Compound, Symmetry, Case, Method, Remark, Result, experiment
ZnHgBe2Te4, P3m1, "As at the Te position (next to 1 Be and 3 Zn), 1/16 substitution", PBEsol, -, substitutional energy 0.51 eV, -
(10-10)-oriented HfMnSb2 surface, P-3m1, film thickness 6.9 Å, PBEsol+DMFT, -, computed bandgap energy 0.00 eV, -
Cu5AgCo, R3m, -, PBEsol, -, formation enthalpy 0.13 eV atom⁻¹, -
(100)-oriented Sn3RuLa surface, I4mm, film thickness 7.1 Å, HSE06, -, computed bandgap energy 0.00 eV, "bulk Sn3RuLa (Pr3Rh4Sn13 type, Pm-3n): band gap = 0 eV (a metal, no gap)"
U4Sb4Bi3As, I-42m, -, PET-OMat-S (machine-learned potential), -, volume per atom 27.5 Å3/atom, -
AlGa6P3As4, Imm2, "Ge at the Ga position (site 1 of 6), 1/12 substitution", r2SCAN, -, a-axis length 3.968 Å; cell parameter along the b axis 3.945 Å; unit cell dimension c 38.96 Å; mean distance between the dopant and its 4 nearest neighbours 2.455 Å; volume change per atom 0.551 %, -
(110)-oriented Pb4MgS4Se surface, C2/m, film thickness 11.6 Å, HSE06, -, computed bandgap energy 1.95 eV, -
GaBaGe, P63/mmc, -, HSEsol, -, electronic density of states near the Fermi level (within about 0.4 eV) 0.371 states/eV per atom, -
HfNi2Ge2, I4/mmm, -, EV93, -, electronic density of states near the Fermi level (within about 0.4 eV) 0.599 states/eV per atom, -
(100)-oriented GeSiC surface, I-4m2, film thickness 5.0 Å, PBEsol, -, computed bandgap energy 0.00 eV, -
tetragonal Fe2B, I4/mcm, -, MS-PBEl, -, net magnetization 1.45 μ_B/atom, "saturation moment per atom = 1.27 μB (0 K, absolute saturation)"
Ga6PAs5, Cm, -, r2SCAN, -, a-axis length 6.894 Å; cell parameter along the b axis 11.94 Å; unit cell dimension c 6.893 Å; crystal density 5.114 g cm⁻³; average nearest-neighbor distance ⟨dNN⟩ 2.414 Å; β (conventional cell) 109.5 °, -
(010)-oriented Ru2GdB2 surface, Fddd, film thickness 4.4 Å, PBEsol+SOC, -, net magnetization 1.40 μ_B/atom, -
β-Y2Si2O7, C2/m, "Sc substituting for Y, 1 in 6", PBEsol, -, computed widest DOS gap near the Fermi level EF 4.847 eV; computed gap between the highest occupied and lowest unoccupied levels 4.847 eV, -
ordered In0.375Ga0.625P, Amm2, "Sn at the P position (site 1 of 5), 1/16 substitution", LDA, doubtful: it includes the strain energy of another functional's geometry, substitutional energy 1.63 eV, -
L12 Pt3Cr, Pm-3m, "Hf at the Pt position, 1/24 substitution", PBEsol, doubtful, net magnetic moment of the simulation cell (spin only) 22.91 Bohr magnetons, -
(10-10)-oriented MgSr5 surface, P-62m, film thickness 18.2 Å, HSE06, -, E_vac − EF 2.52 eV, -
calcium iridate, P6322, "Cr at the Ir position, 1/6 substitution", LDA, doubtful: it includes the strain energy of another functional's geometry, substitutional energy -4.06 eV, -
(100)-oriented AlAu2Ti5 surface, I4/mmm, film thickness 6.0 Å, HSE06, -, electronic density of states near the Fermi level (within about 0.2 eV) 0.561 states/eV per atom, -
SrRh2O6, P-31m, "(11-20) surface, 5.2 Å film", r²SCAN+D3(BJ)-ATM, -, EA 4.94 eV, -
Cu2PbSr3O6, C2, -, PBEsol+SOC, -, net magnetization 0.00 μ_B/atom, -
Al2NbTi, P4/mmm, "neutral missing Nb atom, supercell of 32 atoms", r2SCAN, -, mean outward NN displacement Δr around the defect -0.026 Å; largest displacement magnitude among host-lattice atoms 0.032 Å, -
(110)-oriented Al2InNi3 surface, P4/mmm, film thickness 8.3 Å, HSE06, -, E_vac − EF 4.65 eV, -
In2PdZr, P4/mmm, -, PBEsol, -, volume per atom 19.2 Å3/atom, -
V2MoO6, P42/mnm, -, HISS, "doubtful: the run may have ended in a false, metastable or unconverged electronic or spin state", computed bandgap energy 0.25 eV, -
NiTeO4, P21/c, -, r2SCAN, -, maximum atom-resolved spin moment 1.677 Bohr magnetons, -
TaZr2Se6, R-3, -, r²SCAN+rVV10+SOC, -, formation enthalpy -1.33 eV atom⁻¹, -
Ru3Mo2Si3Ge2, P2/m, "neutral missing Mo atom, supercell of 30 atoms", r2SCAN, -, mean outward NN displacement Δr around the defect 0.003 Å; largest displacement magnitude among host-lattice atoms 0.214 Å, -
LaScC, Pmmn, "(010) surface, 18.3 Å film", r²SCAN+SOC, doubtful: it includes the strain energy of another functional's geometry, specific surface energy 0.91 J/m², -
(100)-oriented PdBaGeSi2 surface, I4mm, film thickness 4.4 Å, HSE06, -, computed bandgap energy 0.00 eV, -
Mg3Y3AgCuZn, P3, "Al substituting for Zn, 1 in 6", HSE03, -, electronic density of states near the Fermi level (within about 0.4 eV) 0.718 states/eV per atom, -
(100)-oriented Cu8P surface, I4/mmm, film thickness 11.3 Å, HSE06, -, electronic density of states near the Fermi level (within about 0.2 eV) 0.247 states/eV per atom, -